Relaxed structures from a DFT study of Mn substituting for Si at the (101) twin boundary in MnP-type NiSi

They can include metastable forms and reference structures, such as a clean host or a free molecule. Learned potentials proposed many of the starting structures, and made any amorphous part.

A periodic cell (MnNi112Si111, net moment 4.5 μB), relaxed in r2SCAN with the first 40 atoms held:
224
Lattice="6.6893 7.5588 0 -6.6893 7.5588 0 0 0 26.6576" pbc="T T T"
Si -4.18 5.128 0.208
Si 2.509 5.129 0.208
Si -0.836 4.463 0.3
Ni -2.244 6.385 0.345
Ni 0.572 6.385 0.345
Ni 4.445 6.385 0.345
Si -0.836 12.023 0.3
Ni 0.572 13.943 0.345
Ni -2.636 4.137 1.7
Ni 0.964 4.137 1.699
Ni -2.636 11.696 1.7
Ni 0.964 11.696 1.699
Si 0.841 1.821 1.822
Ni -4.182 7.773 1.778
Ni 2.507 7.773 1.778
Si -2.514 9.378 1.822
Si 0.841 9.38 1.822
Si 4.175 9.378 1.822
Ni -0.835 7.816 1.908
Ni 5.854 7.816 1.908
Ni -0.835 4.036 24.75
Ni -0.835 11.595 24.75
Si -2.514 5.599 24.836
Si 0.841 5.6 24.835
Si 4.175 5.599 24.836
Si 0.841 13.159 24.835
Ni 2.507 3.994 24.88
Ni 2.507 11.553 24.88
Ni -5.725 7.917 24.958
Ni -2.636 7.916 24.958
Ni 0.964 7.916 24.958
Ni 4.053 7.916 24.958
Ni -2.244 2.605 26.313
Ni 0.572 2.605 26.313
Ni -2.244 10.165 26.313
Ni 0.572 10.164 26.313
Si -0.836 8.243 26.357
Si 5.853 8.243 26.357
Si -4.18 8.908 26.449
Si 2.509 8.908 26.449
Si -2.507 6.304 2.583
Si 0.834 6.302 2.585
Si 4.183 6.303 2.585
Si 0.829 13.861 2.585
Si -0.836 4.368 3.189
Si -0.837 11.927 3.196
Si 2.508 4.404 3.317
Si 2.507 11.963 3.312
Si -4.184 8.862 3.827
Si 2.508 8.861 3.827
Si -0.837 1.302 3.883
Si -0.835 8.862 3.883
Ni -2.505 2.867 4.02
Ni 0.829 2.866 4.025
Ni -2.505 10.426 4.024
Ni 0.831 10.425 4.025
Ni -4.185 6.609 4.13
Ni -0.836 6.573 4.136
Ni 2.509 6.609 4.135
Ni -0.839 14.133 4.141
Ni -2.514 8.216 5.447
Ni -0.835 4.365 5.496
Ni 2.509 4.373 5.546
Ni -5.849 8.216 5.458
Ni 0.844 8.216 5.458
Ni 4.176 8.211 5.451
Ni -0.835 11.931 5.506
Ni 2.509 11.923 5.538
Si -2.507 5.948 5.673
Si 0.834 5.954 5.688
Si 4.183 5.955 5.7
Si 0.837 13.513 5.689
Si -2.507 2.851 6.286
Si 0.831 2.863 6.297
Si -2.507 10.422 6.29
Si 0.834 10.422 6.297
Si -4.18 8.505 7.021
Si -0.837 8.498 7.016
Si 2.513 8.487 7.031
Si 5.849 8.482 7.027
Si -4.183 5.396 7.644
Si -0.839 5.389 7.629
Si -0.841 12.963 7.649
Si 2.509 5.412 7.661
Ni -5.844 6.986 7.808
Ni -2.51 6.987 7.767
Ni 0.821 6.986 7.807
Ni 4.18 6.981 7.827
Ni -0.847 3.131 7.859
Ni 2.514 3.146 7.864
Ni -0.845 10.701 7.859
Ni 2.516 10.692 7.863
Ni -2.507 4.732 9.186
Ni 0.838 4.781 9.185
Ni 4.183 4.771 9.213
Ni 0.831 12.339 9.185
Ni -4.159 8.503 9.284
Ni -0.858 8.503 9.284
Ni 2.5 8.485 9.286
Ni 5.862 8.485 9.286
Si 0.839 2.489 9.43
Si 0.832 10.047 9.43
Si 4.181 10.036 9.487
Si -2.509 10.088 9.504
Si -2.508 6.941 9.992
Si -5.791 6.987 10.094
Si 0.771 6.988 10.093
Si 4.181 6.972 10.113
Si -4.173 5.049 10.742
Si -0.844 5.05 10.743
Si 2.491 5.079 10.802
Si -0.819 12.638 10.803
Ni 0.805 3.528 11.402
Ni 0.865 11.087 11.402
Si -0.835 1.96 11.498
Ni -2.51 3.55 11.544
Si 2.503 9.519 11.498
Si -4.177 9.556 11.508
Si -0.844 9.556 11.508
Ni -2.51 11.186 11.539
Ni -4.02 7.23 11.624
Ni -0.998 7.231 11.625
Ni 2.464 7.25 11.562
Ni 5.896 7.251 11.564
Ni -0.609 4.945 12.986
Ni 2.047 4.937 13.023
Mn 4.18 6.129 13.023
Si -5.802 6.885 13.044
Si 0.785 6.884 13.045
Ni -0.375 12.497 13.024
Ni 2.281 12.504 12.985
Si -2.509 6.249 13.139
Si 4.181 9.929 13.517
Si -2.509 10.105 13.531
Si 0.805 3.063 13.622
Si 0.867 10.621 13.622
Ni -0.574 1.145 13.675
Ni 2.245 8.703 13.675
Ni -4.407 8.758 13.678
Ni -0.61 8.758 13.678
Ni -0.992 3.406 15.026
Ni 2.608 3.437 15.042
Ni -0.937 10.996 15.04
Ni 2.664 10.964 15.027
Si 2.522 5.767 15.129
Ni -2.509 7.349 15.136
Si -0.852 13.325 15.13
Si -4.164 5.728 15.154
Si -0.856 5.728 15.155
Ni -5.818 7.318 15.246
Ni 0.799 7.317 15.246
Ni 4.18 7.36 15.167
Si -0.83 1.249 15.921
Si -4.175 8.84 15.922
Si -0.842 8.84 15.921
Si 2.502 8.807 15.922
Si 0.816 3.195 16.526
Si 0.855 10.754 16.526
Si -2.508 10.742 16.636
Si -2.508 3.148 16.66
Si -2.508 6.263 17.175
Si 0.834 6.264 17.209
Si 4.181 6.258 17.166
Si 0.838 13.823 17.208
Ni -0.831 4.695 17.364
Ni 2.494 4.703 17.354
Ni -0.821 12.261 17.354
Ni 2.504 12.254 17.364
Ni 0.84 0.992 17.476
Ni -2.507 8.524 17.47
Ni 4.183 8.515 17.487
Ni 0.83 8.55 17.476
Ni 0.831 3.2 18.837
Ni -4.178 6.914 18.791
Ni -0.841 6.911 18.795
Ni 2.511 6.91 18.791
Ni 5.849 6.907 18.796
Ni 0.836 10.759 18.837
Ni -2.509 3.2 18.884
Ni -2.509 10.761 18.872
Si -0.835 1.608 19.028
Si -4.183 9.181 19.013
Si -0.837 9.173 19.026
Si 2.504 9.174 19.014
Si -0.833 4.707 19.634
Si 2.505 4.709 19.623
Si -0.833 12.262 19.627
Si 2.505 12.271 19.629
Si -5.857 6.637 20.361
Si -2.506 6.634 20.364
Si 0.833 6.637 20.361
Si 4.183 6.632 20.363
Si 0.835 2.173 20.966
Si -2.507 9.726 20.978
Si 0.836 9.732 20.966
Si 4.182 9.722 20.984
Ni -4.181 8.143 21.116
Ni 2.508 8.141 21.118
Ni -2.514 4.43 21.204
Ni 0.843 4.433 21.2
Ni -0.834 8.144 21.157
Ni 5.855 8.142 21.16
Ni -2.514 11.99 21.202
Ni 0.842 11.992 21.2
Ni -0.835 2.793 22.52
Ni -4.183 10.387 22.525
Ni -0.837 10.352 22.519
Ni 2.505 10.387 22.526
Ni -5.858 6.643 22.632
Ni -2.504 6.642 22.631
Ni 0.829 6.643 22.632
Ni 4.185 6.642 22.632
Si -4.182 5.08 22.829
Si -0.836 5.079 22.774
Si 2.508 5.08 22.829
Si -0.837 12.638 22.773
Si -4.181 8.181 23.343
Si 2.507 8.18 23.344
Si -0.837 8.146 23.465
Si 5.853 8.146 23.466
Si 0.833 2.522 24.073
Si -2.506 10.082 24.074
Si 0.831 10.081 24.073
Si 4.183 10.082 24.074

A periodic cell (MnNi112Si111, net moment 4.8 μB), relaxed in r2SCAN with the first 40 atoms held:
224
Lattice="6.6893 7.5588 0 -6.6893 7.5588 0 0 0 26.6576" pbc="T T T"
Si -4.18 5.128 0.208
Si 2.509 5.129 0.208
Si -0.836 4.463 0.3
Ni -2.244 6.385 0.345
Ni 0.572 6.385 0.345
Ni 4.445 6.385 0.345
Si -0.836 12.023 0.3
Ni 0.572 13.943 0.345
Ni -2.636 4.137 1.7
Ni 0.964 4.137 1.699
Ni -2.636 11.696 1.7
Ni 0.964 11.696 1.699
Si 0.841 1.821 1.822
Ni -4.182 7.773 1.778
Ni 2.507 7.773 1.778
Si -2.514 9.378 1.822
Si 0.841 9.38 1.822
Si 4.175 9.378 1.822
Ni -0.835 7.816 1.908
Ni 5.854 7.816 1.908
Ni -0.835 4.036 24.75
Ni -0.835 11.595 24.75
Si -2.514 5.599 24.836
Si 0.841 5.6 24.835
Si 4.175 5.599 24.836
Si 0.841 13.159 24.835
Ni 2.507 3.994 24.88
Ni 2.507 11.553 24.88
Ni -5.725 7.917 24.958
Ni -2.636 7.916 24.958
Ni 0.964 7.916 24.958
Ni 4.053 7.916 24.958
Ni -2.244 2.605 26.313
Ni 0.572 2.605 26.313
Ni -2.244 10.165 26.313
Ni 0.572 10.164 26.313
Si -0.836 8.243 26.357
Si 5.853 8.243 26.357
Si -4.18 8.908 26.449
Si 2.509 8.908 26.449
Si -2.508 6.304 2.584
Si 0.832 6.303 2.586
Si 4.184 6.304 2.584
Si 0.831 13.86 2.586
Si -0.836 4.37 3.196
Si -0.836 11.927 3.195
Si 2.508 4.405 3.317
Si 2.507 11.962 3.316
Si -4.185 8.863 3.828
Si 2.51 8.863 3.828
Si -0.834 1.304 3.883
Si -0.841 8.862 3.883
Ni -2.502 2.868 4.024
Ni 0.83 2.869 4.025
Ni -2.508 10.426 4.025
Ni 0.829 10.426 4.025
Ni -4.185 6.61 4.135
Ni -0.84 6.575 4.138
Ni 2.509 6.611 4.132
Ni -0.837 14.133 4.141
Ni -2.523 8.216 5.45
Ni 0.843 8.226 5.445
Ni -0.833 4.374 5.504
Ni 2.506 4.374 5.545
Ni -5.847 8.224 5.462
Ni 4.184 8.215 5.45
Ni -0.835 11.931 5.503
Ni 2.509 11.931 5.543
Si -2.505 5.952 5.688
Si 0.836 5.961 5.685
Si 4.18 5.951 5.688
Si 0.836 13.523 5.697
Si -2.506 2.86 6.293
Si 0.833 2.872 6.301
Si -2.508 10.42 6.293
Si 0.833 10.427 6.295
Si -0.83 0.94 7.032
Si -4.188 8.505 7.037
Si -0.84 8.495 7.015
Si 2.512 8.499 7.021
Si -0.828 12.954 7.639
Si -4.193 5.403 7.652
Si -0.825 5.415 7.659
Si 2.493 5.422 7.674
Ni -5.857 6.985 7.837
Ni -2.524 6.985 7.782
Ni 0.833 7.002 7.762
Ni 4.193 6.985 7.783
Ni -0.846 3.145 7.862
Ni 2.514 3.148 7.867
Ni -0.839 10.701 7.852
Ni 2.509 10.703 7.857
Ni -2.521 4.75 9.198
Ni 0.833 4.754 9.176
Ni 4.196 4.75 9.198
Ni 0.834 12.305 9.197
Ni -4.188 8.487 9.31
Ni -0.95 8.523 9.264
Ni 2.621 8.524 9.265
Ni 5.862 8.487 9.31
Si 0.836 2.494 9.443
Si 0.835 9.947 9.433
Si -2.543 10.087 9.51
Si 4.215 10.086 9.51
Si -2.487 6.94 10.021
Si 4.159 6.941 10.022
Si -5.855 6.976 10.155
Mn 0.836 7.092 10.255
Si -0.828 5.09 10.748
Si 2.499 5.089 10.747
Si -4.198 5.032 10.753
Si -0.82 12.592 10.754
Ni 0.834 3.546 11.419
Ni 0.835 11.047 11.412
Si -0.839 1.971 11.513
Si -4.182 9.531 11.513
Si -0.86 9.499 11.482
Si 2.529 9.498 11.482
Ni -2.5 3.591 11.579
Ni -4.03 7.199 11.643
Ni 5.7 7.2 11.644
Ni -2.519 11.15 11.58
Ni -1.13 7.216 11.775
Ni 2.8 7.215 11.776
Ni -0.552 4.962 13
Ni 2.222 4.962 13
Si -5.854 6.898 13.01
Si 0.835 6.931 12.986
Ni -0.519 12.5 12.994
Ni 2.19 12.5 12.993
Si -2.553 6.08 13.157
Si 4.222 6.08 13.158
Si -2.514 9.942 13.54
Si 4.184 9.942 13.54
Si 0.835 3.112 13.631
Si 0.836 10.648 13.639
Ni -0.55 1.185 13.677
Ni -4.47 8.744 13.677
Ni -0.564 8.759 13.691
Ni 2.235 8.759 13.691
Ni -0.97 3.418 15.03
Ni 2.64 3.417 15.031
Ni -0.972 10.977 15.034
Ni 2.642 10.977 15.035
Ni -2.514 7.337 15.096
Ni 4.183 7.337 15.096
Si -4.186 5.735 15.162
Si -0.841 5.735 15.164
Si 2.51 5.735 15.163
Ni -5.855 7.299 15.236
Ni 0.835 7.299 15.225
Si -0.835 13.294 15.162
Si -0.834 1.255 15.914
Si -4.184 8.813 15.914
Si -0.837 8.811 15.921
Si 2.508 8.81 15.922
Si 0.835 3.193 16.522
Si 0.835 10.75 16.522
Si -2.505 3.158 16.65
Si -2.511 10.717 16.65
Si -2.507 6.261 17.16
Si 0.835 6.263 17.212
Si 4.179 6.261 17.159
Si 0.835 13.822 17.22
Ni -0.829 4.696 17.36
Ni 2.501 4.697 17.359
Ni -0.832 12.255 17.355
Ni 2.503 12.255 17.355
Ni 0.834 0.989 17.469
Ni -2.51 8.51 17.467
Ni 0.835 8.545 17.47
Ni 4.184 8.51 17.467
Ni 0.833 3.197 18.832
Ni -4.175 6.912 18.786
Ni -0.843 6.909 18.791
Ni 2.513 6.912 18.786
Ni 5.845 6.908 18.791
Ni 0.833 10.757 18.831
Ni -2.509 3.2 18.876
Ni -2.51 10.759 18.876
Si -0.837 1.61 19.025
Si -4.184 9.177 19.011
Si -0.837 9.169 19.024
Si 2.506 9.177 19.011
Si -0.833 4.704 19.631
Si 2.504 4.71 19.627
Si -0.834 12.263 19.629
Si 2.505 12.268 19.624
Si -5.857 6.637 20.358
Si -2.507 6.631 20.363
Si 0.832 6.637 20.359
Si 4.182 6.631 20.363
Si 0.836 2.173 20.965
Si -2.507 9.724 20.98
Si 0.836 9.732 20.965
Si 4.182 9.724 20.98
Ni -4.181 8.142 21.115
Ni 2.507 8.142 21.114
Ni -2.515 4.43 21.202
Ni 0.842 4.433 21.199
Ni -0.834 8.143 21.156
Ni 5.855 8.143 21.156
Ni -2.514 11.989 21.202
Ni 0.842 11.992 21.198
Ni -0.836 2.793 22.519
Ni -4.183 10.387 22.524
Ni -0.836 10.352 22.518
Ni 2.505 10.387 22.524
Ni -5.86 6.643 22.63
Ni -2.505 6.642 22.63
Ni 0.83 6.643 22.631
Ni 4.185 6.642 22.631
Si -4.182 5.08 22.829
Si -0.837 5.079 22.773
Si 2.507 5.08 22.829
Si -0.837 12.638 22.773
Si -4.182 8.18 23.342
Si 2.507 8.181 23.342
Si -0.836 8.146 23.464
Si 5.853 8.146 23.464
Si 0.832 2.522 24.073
Si -2.506 10.082 24.073
Si 0.832 10.08 24.073
Si 4.183 10.082 24.073

A periodic cell (MnNi112Si111, net moment 4.5 μB), relaxed in r2SCAN with the first 40 atoms held:
224
Lattice="6.6893 7.5588 0 -6.6893 7.5588 0 0 0 26.6576" pbc="T T T"
Si -4.18 5.128 0.208
Si 2.509 5.129 0.208
Si -0.836 4.463 0.3
Ni -2.244 6.385 0.345
Ni 0.572 6.385 0.345
Ni 4.445 6.385 0.345
Si -0.836 12.023 0.3
Ni 0.572 13.943 0.345
Ni -2.636 4.137 1.7
Ni 0.964 4.137 1.699
Ni -2.636 11.696 1.7
Ni 0.964 11.696 1.699
Si 0.841 1.821 1.822
Ni -4.182 7.773 1.778
Ni 2.507 7.773 1.778
Si -2.514 9.378 1.822
Si 0.841 9.38 1.822
Si 4.175 9.378 1.822
Ni -0.835 7.816 1.908
Ni 5.854 7.816 1.908
Ni -0.835 4.036 24.75
Ni -0.835 11.595 24.75
Si -2.514 5.599 24.836
Si 0.841 5.6 24.835
Si 4.175 5.599 24.836
Si 0.841 13.159 24.835
Ni 2.507 3.994 24.88
Ni 2.507 11.553 24.88
Ni -5.725 7.917 24.958
Ni -2.636 7.916 24.958
Ni 0.964 7.916 24.958
Ni 4.053 7.916 24.958
Ni -2.244 2.605 26.313
Ni 0.572 2.605 26.313
Ni -2.244 10.165 26.313
Ni 0.572 10.164 26.313
Si -0.836 8.243 26.357
Si 5.853 8.243 26.357
Si -4.18 8.908 26.449
Si 2.509 8.908 26.449
Si -2.504 6.303 2.584
Si 0.832 6.302 2.585
Si 4.18 6.303 2.584
Si 0.832 13.862 2.583
Si -0.837 4.368 3.196
Si -0.838 11.928 3.19
Si 2.508 4.403 3.317
Si 2.509 11.963 3.312
Si -4.181 8.862 3.826
Si 2.507 8.861 3.827
Si -0.839 1.302 3.883
Si -0.837 8.86 3.884
Ni -2.506 2.866 4.025
Ni 0.829 2.867 4.024
Ni -2.504 10.425 4.025
Ni 0.829 10.426 4.02
Ni -4.18 6.609 4.13
Ni -0.836 6.573 4.141
Ni 2.505 6.609 4.135
Ni -0.84 14.132 4.136
Ni -5.847 8.216 5.447
Ni -0.836 4.372 5.506
Ni 2.509 4.372 5.546
Ni -2.513 8.215 5.457
Ni 0.842 8.211 5.452
Ni 4.173 8.215 5.457
Ni -0.835 11.923 5.496
Ni 2.509 11.922 5.538
Si -2.509 5.953 5.688
Si 0.835 5.955 5.7
Si 4.184 5.953 5.687
Si 0.835 13.507 5.673
Si -2.508 2.862 6.297
Si 0.832 2.863 6.29
Si -2.505 10.422 6.296
Si 0.832 10.409 6.287
Si -4.182 8.504 7.021
Si -0.833 8.481 7.026
Si 2.504 8.487 7.031
Si 5.853 8.498 7.016
Si -4.184 5.395 7.643
Si -0.836 5.404 7.649
Si -0.838 12.946 7.63
Si 2.504 5.411 7.661
Ni -5.857 6.986 7.767
Ni -2.523 6.986 7.807
Ni 0.833 6.98 7.827
Ni 4.192 6.985 7.807
Ni -0.831 3.142 7.859
Ni 2.5 3.144 7.863
Ni -0.829 10.689 7.859
Ni 2.497 10.691 7.863
Ni -2.504 4.779 9.185
Ni 0.835 4.77 9.212
Ni 4.178 4.779 9.185
Ni 0.834 12.29 9.187
Ni -0.815 0.943 9.284
Ni -4.204 8.503 9.285
Ni -0.845 8.483 9.285
Ni 2.517 8.484 9.286
Si -2.512 10.047 9.43
Si 4.184 10.046 9.43
Si 0.835 2.529 9.504
Si 0.835 10.035 9.487
Si -5.855 6.941 9.993
Si -2.573 6.986 10.091
Si 0.834 6.972 10.114
Si 4.244 6.986 10.091
Si -4.189 5.048 10.742
Si -0.83 12.608 10.743
Si -0.853 5.079 10.801
Si 2.525 5.078 10.802
Ni -2.539 3.527 11.403
Ni -2.48 11.086 11.403
Si -0.832 1.995 11.508
Ni 0.833 3.627 11.539
Si -0.842 9.518 11.497
Si 2.51 9.519 11.498
Si -4.189 9.556 11.509
Ni 0.833 11.108 11.543
Ni -4.341 7.23 11.624
Ni -0.883 7.249 11.563
Ni 6.011 7.229 11.625
Ni 2.553 7.25 11.562
Ni -3.954 4.943 12.985
Ni -1.294 4.936 13.022
Ni 2.965 4.936 13.023
Mn 0.836 6.136 13.02
Si -2.56 6.881 13.047
Si 4.229 6.882 13.047
Ni -1.064 12.504 12.985
Si 0.836 13.809 13.139
Si 0.836 2.547 13.531
Si 0.836 9.93 13.517
Si -2.541 3.063 13.623
Si -2.479 10.621 13.622
Ni -1.1 8.703 13.675
Ni 2.771 8.703 13.675
Ni -3.956 8.757 13.679
Ni 5.626 8.758 13.678
Ni -0.737 3.437 15.04
Ni 2.408 3.437 15.041
Ni -0.681 10.964 15.026
Ni 2.351 10.964 15.027
Si -0.823 5.765 15.13
Si 2.492 5.767 15.129
Ni -5.856 7.349 15.136
Si -4.201 5.729 15.154
Ni -2.544 7.317 15.247
Ni 4.216 7.318 15.247
Ni 0.834 7.359 15.168
Si -0.82 13.287 15.155
Si -0.831 1.282 15.921
Si -4.187 8.839 15.922
Si -0.843 8.808 15.922
Si 2.514 8.807 15.922
Si -2.528 3.195 16.526
Si -2.489 10.754 16.526
Si 0.835 3.183 16.636
Si 0.835 10.707 16.66
Si -2.511 6.263 17.209
Si 0.835 6.257 17.167
Si 4.183 6.264 17.209
Si 0.835 13.822 17.174
Ni -0.852 4.702 17.355
Ni 2.523 4.703 17.355
Ni -0.841 12.254 17.364
Ni 2.513 12.254 17.364
Ni 0.835 0.965 17.47
Ni 0.834 8.514 17.488
Ni -2.513 8.551 17.476
Ni 4.188 8.551 17.476
Ni -2.512 3.2 18.837
Ni -4.186 6.914 18.791
Ni -0.834 6.906 18.796
Ni 2.504 6.909 18.791
Ni 5.857 6.911 18.796
Ni -2.507 10.759 18.837
Ni 0.834 3.202 18.872
Ni 0.834 10.758 18.885
Si -0.839 1.614 19.026
Si -4.182 9.181 19.013
Si -0.841 9.167 19.028
Si 2.509 9.174 19.014
Si -0.84 4.703 19.628
Si 2.511 4.709 19.623
Si -0.84 12.265 19.634
Si 2.511 12.272 19.629
Si -5.857 6.633 20.364
Si -2.506 6.637 20.361
Si 0.832 6.632 20.363
Si 4.183 6.637 20.361
Si 0.836 2.167 20.978
Si -2.506 9.731 20.967
Si 0.836 9.722 20.984
Si 4.182 9.731 20.967
Ni -4.18 8.143 21.116
Ni 2.511 8.141 21.118
Ni -2.514 4.433 21.2
Ni 0.842 4.431 21.202
Ni -0.837 8.142 21.16
Ni 5.853 8.144 21.157
Ni -2.515 11.992 21.2
Ni 0.842 11.989 21.204
Ni -0.839 2.793 22.52
Ni -4.181 10.387 22.525
Ni -0.84 10.351 22.52
Ni 2.51 10.387 22.526
Ni -5.859 6.643 22.631
Ni -2.505 6.643 22.632
Ni 0.83 6.643 22.631
Ni 4.186 6.643 22.632
Si -4.181 5.08 22.83
Si -0.837 5.079 22.773
Si 2.508 5.08 22.829
Si -0.837 12.638 22.773
Si -4.181 8.181 23.343
Si 2.509 8.18 23.344
Si -0.837 8.145 23.466
Si 5.853 8.146 23.465
Si 0.832 2.522 24.073
Si -2.507 10.082 24.074
Si 0.832 10.081 24.073
Si 4.183 10.082 24.074

A periodic cell (MnNi112Si111, net moment 4.7 μB), relaxed in r2SCAN with the first 40 atoms held:
224
Lattice="6.6893 7.5588 0 -6.6893 7.5588 0 0 0 26.6576" pbc="T T T"
Si -4.18 5.128 0.208
Si 2.509 5.129 0.208
Si -0.836 4.463 0.3
Ni -2.244 6.385 0.345
Ni 0.572 6.385 0.345
Ni 4.445 6.385 0.345
Si -0.836 12.023 0.3
Ni 0.572 13.943 0.345
Ni -2.636 4.137 1.7
Ni 0.964 4.137 1.699
Ni -2.636 11.696 1.7
Ni 0.964 11.696 1.699
Si 0.841 1.821 1.822
Ni -4.182 7.773 1.778
Ni 2.507 7.773 1.778
Si -2.514 9.378 1.822
Si 0.841 9.38 1.822
Si 4.175 9.378 1.822
Ni -0.835 7.816 1.908
Ni 5.854 7.816 1.908
Ni -0.835 4.036 24.75
Ni -0.835 11.595 24.75
Si -2.514 5.599 24.836
Si 0.841 5.6 24.835
Si 4.175 5.599 24.836
Si 0.841 13.159 24.835
Ni 2.507 3.994 24.88
Ni 2.507 11.553 24.88
Ni -5.725 7.917 24.958
Ni -2.636 7.916 24.958
Ni 0.964 7.916 24.958
Ni 4.053 7.916 24.958
Ni -2.244 2.605 26.313
Ni 0.572 2.605 26.313
Ni -2.244 10.165 26.313
Ni 0.572 10.164 26.313
Si -0.836 8.243 26.357
Si 5.853 8.243 26.357
Si -4.18 8.908 26.449
Si 2.509 8.908 26.449
Si -2.503 6.304 2.582
Si 0.833 6.301 2.585
Si 4.181 6.304 2.586
Si 0.831 13.862 2.582
Si -0.837 4.368 3.189
Si -0.834 11.927 3.186
Si 2.508 4.399 3.325
Si 2.508 11.965 3.31
Si -4.18 8.873 3.826
Si 2.507 8.854 3.827
Si -0.831 1.301 3.889
Si -0.84 8.859 3.89
Ni -2.507 2.862 4.017
Ni 0.827 2.872 4.036
Ni -2.5 10.43 4.037
Ni 0.833 10.422 4.017
Ni -4.181 6.617 4.125
Ni -0.835 6.573 4.139
Ni 2.505 6.603 4.137
Ni -0.834 14.134 4.137
Ni 4.175 8.201 5.447
Ni -0.849 4.369 5.494
Ni -5.827 8.236 5.467
Ni -2.525 8.232 5.464
Ni 0.843 8.203 5.455
Ni -0.813 11.928 5.488
Ni 2.51 11.928 5.534
Ni 2.508 4.37 5.563
Si 0.838 5.947 5.702
Si 4.183 5.938 5.68
Si -2.52 5.965 5.671
Si 0.855 13.533 5.68
Si 0.831 2.882 6.321
Si -2.496 10.438 6.317
Si 0.856 10.402 6.281
Si 4.163 10.398 6.276
Si -0.834 8.493 7.033
Si 2.506 8.47 7.036
Si 5.861 8.492 7.021
Si -4.179 8.541 7.061
Si -0.897 5.409 7.587
Si -0.763 12.97 7.573
Si -4.182 5.392 7.651
Si 2.504 5.412 7.713
Ni -0.89 3.126 7.841
Ni -5.82 7.004 7.831
Ni -2.538 7.004 7.786
Ni 0.811 6.982 7.817
Ni 4.205 6.983 7.762
Ni -0.787 10.681 7.842
Ni 2.518 3.17 7.923
Ni 2.515 10.688 7.87
Ni 0.663 4.781 9.113
Ni -2.318 12.306 9.077
Ni -2.504 4.744 9.204
Ni 0.835 12.34 9.199
Ni -4.177 8.539 9.337
Ni -0.831 8.485 9.318
Ni 2.502 8.454 9.305
Ni 5.854 8.472 9.294
Si 0.849 10.036 9.444
Si 0.806 2.527 9.461
Si 4.17 10.038 9.492
Si -2.483 10.111 9.563
Si 4.186 6.89 10.001
Si -2.521 6.962 10.015
Si -5.847 7.006 10.149
Si 0.845 6.926 10.156
Mn 2.537 4.878 10.621
Si -4.181 5.064 10.755
Si -0.847 5.061 10.775
Si -0.823 12.609 10.764
Ni 0.853 11.078 11.424
Si -0.909 1.911 11.483
Ni 0.694 3.49 11.477
Si -0.797 9.491 11.512
Si 2.52 9.503 11.504
Si -4.176 9.646 11.549
Ni -2.517 3.563 11.565
Ni -0.993 7.209 11.648
Ni 2.67 7.205 11.632
Ni -4.047 7.254 11.635
Ni 5.702 7.192 11.651
Ni -2.372 11.118 11.697
Ni 2.125 4.935 13.043
Ni -0.591 4.973 13.018
Si 4.137 5.994 13.038
Si -5.853 6.899 13.015
Si 0.849 6.883 12.987
Ni -0.51 12.511 13.004
Ni 2.226 12.524 12.992
Si -2.529 6.199 13.124
Si 4.166 9.926 13.541
Si -2.502 9.847 13.608
Si 0.851 10.658 13.646
Ni -0.552 1.19 13.665
Si 0.807 3.114 13.689
Ni -4.492 8.749 13.683
Ni -0.526 8.714 13.685
Ni 2.215 8.732 13.674
Ni -1.011 3.419 15.038
Ni 2.633 3.4 15.048
Ni 4.173 7.309 15.032
Ni -0.959 10.968 15.029
Ni 2.655 10.98 15.034
Ni -2.516 7.37 15.095
Si -4.18 5.747 15.156
Si -0.859 5.743 15.171
Si 2.522 5.712 15.167
Ni -5.87 7.299 15.238
Ni 0.852 7.273 15.229
Si -0.851 13.285 15.152
Si -0.857 1.242 15.902
Si -4.2 8.806 15.93
Si -0.818 8.801 15.919
Si 2.514 8.797 15.906
Si 0.815 3.191 16.523
Si 0.844 10.744 16.521
Si -2.501 10.708 16.644
Si -2.52 3.142 16.665
Si 4.181 6.256 17.136
Si 0.837 6.248 17.216
Si -2.513 6.266 17.155
Si 0.827 13.818 17.215
Ni -0.844 4.695 17.363
Ni 2.507 4.686 17.361
Ni -0.831 12.25 17.355
Ni 2.5 12.259 17.357
Ni 0.813 0.987 17.471
Ni -2.504 8.51 17.466
Ni 0.845 8.537 17.47
Ni 4.178 8.497 17.466
Ni 0.826 3.195 18.832
Ni -4.183 6.911 18.783
Ni -0.841 6.904 18.79
Ni 2.516 6.905 18.786
Ni 5.837 6.904 18.789
Ni 0.834 10.754 18.831
Ni -2.516 3.2 18.885
Ni -2.507 10.751 18.872
Si -0.845 1.607 19.029
Si -4.189 9.175 19.004
Si -0.833 9.164 19.022
Si 2.505 9.171 19.014
Si -0.835 4.704 19.634
Si 2.506 4.703 19.626
Si -0.836 12.26 19.628
Si 2.501 12.271 19.627
Si -5.863 6.636 20.357
Si -2.509 6.632 20.36
Si 0.834 6.633 20.357
Si 4.18 6.625 20.365
Si 0.834 2.17 20.965
Si -2.508 9.719 20.977
Si 0.834 9.73 20.965
Si 4.179 9.722 20.983
Ni -4.184 8.14 21.112
Ni 2.507 8.138 21.116
Ni -2.518 4.43 21.202
Ni 0.842 4.43 21.199
Ni -0.834 8.14 21.155
Ni 5.852 8.141 21.157
Ni -2.514 11.983 21.203
Ni 0.839 11.99 21.197
Ni -0.837 2.792 22.519
Ni -0.837 10.35 22.518
Ni -4.184 10.385 22.524
Ni 2.504 10.386 22.525
Ni -5.861 6.643 22.63
Ni -2.506 6.642 22.629
Ni 0.83 6.642 22.631
Ni 4.184 6.641 22.631
Si -4.184 5.08 22.829
Si -0.838 5.079 22.772
Si 2.507 5.078 22.829
Si -0.838 12.637 22.773
Si -4.182 8.179 23.341
Si 2.507 8.18 23.343
Si -0.837 8.144 23.463
Si 5.852 8.145 23.465
Si 0.832 2.522 24.073
Si -2.506 10.082 24.073
Si 0.831 10.08 24.073
Si 4.182 10.082 24.073
